Crystal & System & Functional & Remark & Result \\
\hline
clean Si0.75Ge0.25(001)-2×1 & band of the wag of SiH2 bonded to Si (mixed with the wag of H bonded to two Si; one mode per cell) at the reacting site after the step Si2H6(g) → Si2H5* + H* (at the two atoms of one dimer (bare Si and bare Si)), 2.4 nm² cell & GGA-PBEsol & not checked against measurements; the product may have lower forms & infrared intensity I$_⊥$ (per cell, field perpendicular to the surface plane) 19 km/mol \\
amorphous SiO$_2$ slab bearing 4.1 OH per square nanometer of surface & band of the antisymmetric N-C stretch of CH3 bonded to N (mixed with the rock of CH3 bonded to N; one mode per cell) at the reacting site before the step O-H* + O-Hf(C5H5)(NMe2)2* → (O)2Hf(C5H5)(NMe2)* + HNMe2 (earlier: HfCp(NMe2)3 binds at O-H and loses NMe2 as HNMe2), 1.5 nm² cell & GGA-PBEsol & not checked against measurements; one small patch, and a learned potential made the glass & infrared intensity I$_⊥$ (per cell, field perpendicular to the surface plane) 3.5 km/mol \\
Si(110) slab with H atoms on the remaining surface sites & band of the bend of SiH bonded to three Si (mixed with the twist of SiH2 bonded to C and Si; 5 modes per cell) at the reacting site before the step SiH2CH3* → SiH* + CH4(g) (at two bonded surface atoms (Si-SiH2CH3 and Si-H)), 1.3 nm² cell & GGA-PBEsol & not checked against measurements & infrared intensity I$_⊥$ (per cell, field perpendicular to the surface plane) 1.9 km/mol \\
amorphous Si$_3$N$_4$ surface terminated with 4.3 NH$_2$ and 4.3 NH groups per nm² & band of the bend of NH bonded to two Si (the 2nd highest in wavenumber of 3 such; 3 modes per cell), 1.2 nm² cell & GGA-PBEsol & not checked against measurements; one small patch, and a learned potential made the glass & infrared intensity I$_⊥$ (per cell, field perpendicular to the surface plane) 28 km/mol \\
Ge(100)-(2×1):H with one H bonded to each Ge of every dimer & band of the Ge-H stretch of GeH bonded to three Ge (one mode per cell) at the reacting site before the step Ge-H* + HfCl4 → Ge-Cl* + HfHCl3, 1.3 nm² cell & r2SCAN+rVV10 & not checked against measurements; this method's intensities are noisy on Si and Ge, and weak ones by twofold or more & infrared intensity I$_⊥$ (per cell, field perpendicular to the surface plane) 28 km/mol \\
hydroxylated MgO(111), with 13.1 bridging OH per nm² & band of the bend of OH bonded to three Mg (the higher in wavenumber of 2 such; 4 modes per cell) at the reacting site after the step O-H* + HfCl4 → O-HfCl3* + HCl, 0.9 nm² cell & GGA-PBEsol & not checked against measurements; the product may have lower forms; rough, from few k-points & in-plane IR intensity per cell (x + y) 480 km/mol \\
hydroxylated monoclinic HfO2(-111), with 2.3 terminal OH and 2.3 bridging OH per nm² & band of the antisymmetric Hf-O stretch of O bonded to three Hf (mixed with the skeletal bend at Hf bonded to Cl and six O; one mode per cell) at the reacting site after the step O-H* + HfCl4 → O-HfCl3* + HCl, 1.3 nm² cell & rev-vdW-DF2 & not checked against measurements; the product may have lower forms & infrared intensity I$_⊥$ (per cell, field perpendicular to the surface plane) 82 km/mol \\
AlN(10-10), with one NH2 on each top Al and one H on each top N & band of the N-H stretch of weakly hydrogen-bonded NH bonded to three Al (2 modes per cell) at the reacting site before the step N-H* + HfCl4 → N-HfCl3* + HCl, 0.9 nm² cell & GGA-PBEsol & not checked against measurements; rough, from few k-points & in-plane IR intensity per cell (x + y) 560 km/mol \\
(0001)-oriented α-Al$_2$O$_3$ with a hydroxylated surface (15.3 bridging OH sites/nm²) & band of the bend of OH bonded to Mo (mixed with the Mo-O stretch of O bonded to Al and Mo; one mode per cell) at the reacting site after the step O-MoF5* + H2O → O-MoF4(OH)* + HF (earlier: MoF6 binds at O-H and loses F as HF), 1.4 nm² cell & GGA-PBEsol & not checked against measurements; the product may have lower forms; rough, from few k-points & in-plane IR intensity per cell (x + y) 170 km/mol \\
otherwise H-covered Si0.25Ge0.75(001)-2×1 & band of the Si-Ge stretch of GeH3 bonded to Si (mixed with the motion of the slab's own bonds; 2 modes per cell) at the reacting site after the step Ge2H6(g) → GeH3* + GeH3* (at the two atoms of one dimer (bare Si and bare Si)), 2.5 nm² cell & GGA-PBEsol & not checked against measurements; the product may have lower forms & infrared intensity I$_⊥$ (per cell, field perpendicular to the surface plane) 0.0 km/mol \\